Computed values

O6 Ru1 Sr1 Te1 (P-31c)
functional: PBEsol+SOC
magnetization M: 0.22 μ_B/atom

Nb1 Sb1 Te1 (P4/nmm)
functional: HSE06
remark: doubtful: it includes the strain energy of another functional's geometry
formation energy from the elements: -0.04 eV/atom

FePd3 (Pmmn), spins up-up-down-down
functional: GGA-PBEsol
magnetization M: 0.00 μ_B/atom
expt.: FePd3 (Cu3Au type, Pm-3m): saturation moment per atom 1.06 μB (300 K)

Ag1 Au1 O2 Pb1 (C2/c)
functional: SCAN+rVV10
computed min. direct gap: 0.840 eV

Pd2 Ta3 (I4/mmm)
functional: AM05
V/N: 16.3 Å³ per atom

Nb4 W5 (I4/mmm)
functional: r2SCAN+D3(BJ)+SOC
DOS within ~0.2 eV of E_F: 0.564 states/eV per atom

La2NP (P4/nmm)
functional: GGA-PBEsol
remark: without LO-TO splitting
top zone-centre optical mode: 537 1/cm

C4H5NO4S (P-1), -1% (100) biaxial strain
functional: HSE06+D3(BJ)
computed VBM–CBM gap: 4.85 eV

V3Pt4 (I4/mmm)
functional: PET-OMAD-S (machine-learned potential)
C11: 247.9 GPa
C12: 290.4 GPa
C13: 184.4 GPa
C33: 390.4 GPa
C44: 109.6 GPa

Mo1 Nb2 Re1 Se8 (P3m1), in the unit cell of Nb2MoReS8
functional: HSE06
remark: doubtful: the cells may be in different spin or electronic states, so their differences needn't come from the stated change
DOS within ~0.4 eV of E_F: 0.269 states/eV per atom
DOS spin polarization near E_F: 33.18 %

Hg3STe2 (P3m1), on the lattice of Cd3STe2
functional: GGA-PBEsol
computed VBM–CBM gap: 0.00 eV

TlSr2BiO5 (Immm)
functional: r²SCAN
V/N: 17.3 Å³ per atom

Ag2 Mg3 Sn1 Zr2 (Fmmm)
functional: GGA-PBEsol
V/N: 19.9 Å³ per atom

F3 O3 Tl3 W1 (R3), at a pressure of 8 GPa
functional: DD-r2SCANH
computed min. direct gap: 4.612 eV

MgAl2Se4 (Aem2)
functional: HSE06
formation energy from the elements: -1.13 eV/atom

Nb1 S7 Te1 W3 (P3m1)
functional: SCAN+rVV10
computed VBM–CBM gap: 0.00 eV

O2 Sc1 (I4_1/amd)
functional: MACE-MPA-0 (machine-learned potential)
formation energy from the elements: -2.73 eV/atom

Hf2 S2 Se8 Sn3 (P3m1), +1.5% (0001) biaxial strain
functional: HSE06+D3
V/N: 26.2 Å³ per atom

Co2 Pd1 Si4 (R-3m)
functional: GGA-PBEsol
formation energy from the elements: -0.52 eV/atom

Hf3Ni4Zn2 (C2/m)
functional: GGA-PBEsol
DOS within ~0.2 eV of E_F: 0.675 states/eV per atom

MgLu2O4 (Cmce)
functional: HSE06
computed VBM–CBM gap: 5.39 eV

Au1 Co2 Cu1 Pt4 (P4mm), +3% (110) biaxial strain
functional: PET-OMat-S (machine-learned potential)
strain energy per atom: 13.69 meV atom⁻¹
⟨σ_∥⟩ (tension positive): 4.782 GPa

Br3 In2 Na1 (Immm)
functional: LAK
conduction-band effective mass: 0.48 mₑ

Ti5Co2 (C2/c), -1% uniaxial strain along [010]
functional: PET-OMat-S (machine-learned potential)
V/N: 15.5 Å³ per atom

AgHgSbSe2 (P21/m)
functional: WC
remark: doubtful: it includes the strain energy of another functional's geometry
formation energy from the elements: -0.02 eV/atom

Si4H8N2S2 (C2/c), -3% biaxial strain in the (100) plane
functional: rVV10
hole effective mass (harmonic mean over directions): 4.164 mₑ
strain energy per atom: 1.740 meV atom⁻¹
⟨σ_∥⟩ (tension positive): -0.707 GPa

Co6 Mo1 Ti1 (P-6m2), -1% (0001) biaxial strain
functional: r²SCAN
V/N: 11.0 Å³ per atom

Ge3 Ni1 Pt5 (Amm2)
functional: SevenNet-l3i5 (machine-learned potential)
Hill-averaged shear modulus G_H: 22.17 GPa
Young's modulus (Voigt–Reuss–Hill average): 63.77 GPa
Poisson's ratio (Voigt–Reuss–Hill average): 0.438
polycrystalline longitudinal sound velocity: 3.648 km s⁻¹
shear sound speed (polycrystalline): 1.212 km s⁻¹
elastic-constant Debye temperature T_D: 165.3 K

ordered AlP0.4As0.6 (I-4m2)
functional: PET-MAD-S 1.6 (machine-learned potential)
V/N: 21.9 Å³ per atom

BaSr3O8 (Pmm2)
functional: r²SCAN
reflectivity at 589 nm: 7.188 %
589 nm refractive index: 1.733
k (589 nm): 0.000
193 nm refractive index: 1.973
k (193 nm): 0.147
photon energy at which the absorption coefficient reaches 10 μm⁻¹: 6.473 eV

La4Ti3O12 (R-3), +1.6% biaxial strain in the (0001) plane
functional: PET-OMat-S (machine-learned potential)
strain energy per atom: 6.343 meV atom⁻¹
⟨σ_∥⟩ (tension positive): 4.985 GPa

Cu4 S1 Sb4 Se3 Te4 (Pm)
functional: rev-vdW-DF2
computed VBM–CBM gap: 0.27 eV